First-principles data

Calculations on a cubic AlAs(110)/orthorhombic LaOS(111) junction with r2SCAN+rVV10 with HSE06 band edges yield a VBO (AlAs relative to LaOS) of -1.10 eV and a CBO (AlAs relative to LaOS) of -1.63 eV.
Calculations on a trigonal Nd2O2S(01-11)/tetragonal BaTiO3(100) junction with r2SCAN+rVV10 with HSE06 band edges (remark: 4f levels left out) yield a VBO (Nd2O2S relative to BaTiO3) of 0.883 eV and a CBO (Nd2O2S relative to BaTiO3) of 1.49 eV.
With r2SCAN meta-GGA, we obtain for the (111) surface of LiNi4Cd8 (space group I4/mmm) (no spin) a surface energy σ of 1.0 J m-2.
Calculations on an orthorhombic InOF(100)/rhombohedral CaCO3(10-14) junction with r2SCAN+rVV10 with HSE06 band edges yield a VBO (InOF relative to CaCO3) of -1.31 eV and a CBO (InOF relative to CaCO3) of -5.30 eV.
With r2SCAN+rVV10 with HSE06 band edges, we obtain for tetragonal TaO2(101) deposited on chalcopyrite AgInTe2(110) (remark: this method failed a lab check: a barrier's change between two metals on one substrate) an n-type SBH of 0.127 eV and a p-type SBH of 0.670 eV.
With r2SCAN+rVV10 with HSE06 band edges, we obtain for fcc Pt(100) deposited on orthorhombic Ta3N5(001), coincidence cell 3 (remark: this method failed a lab check: a barrier's change between two metals on one substrate) an n-type SBH of 0.848 eV and a p-type SBH of 1.39 eV.
With r2SCAN+rVV10, we obtain for rhombohedral InGaZnO4(11-20) covered by fluorite-type NiSi2(111) a minimum distance across the interface d_min of 1.68 Å and an interface dipole potential of 0.569 eV.
Calculations on F-43m ZnSe(111)A on P-3m1 La2O3(0001) with r2SCAN+rVV10 yield a W_sep of 1.13 J m-2, a minimum distance across the interface d_min of 2.04 Å and an interface dipole potential of 1.14 eV.
With r2SCAN+rVV10, we obtain for orthorhombic Ag3PSe4(110) covered by cubic CoSi2(111) (remark: this method failed a lab check: work of separation) a W_sep of 1.18 J m-2.
Calculations on RhSi on CdTe(110) with r2SCAN with HSE06 band edges (remark: this method failed a lab check: a barrier's change between two contacts on one III–V crystal; this method failed a lab check: a barrier's change between two nitrides or other such compounds on Si or Ge) yield an n-type SBH of 0.150 eV and a p-type SBH of 1.09 eV.
Calculations on P63/mmc Ti(0001) on I4/m Ba2CaWO6(101) with r2SCAN+rVV10 with HSE06 band edges (remark: this method failed a lab check: a barrier's change between two metals on one substrate) yield an n-type SBH of 0.0422 eV and a p-type SBH of 4.20 eV.
Calculations on glaserite-type K3Na(SeO4)2 (space group P-3m1) with r2SCAN+rVV10 yield a net magnetization of 0.0 μB per atom.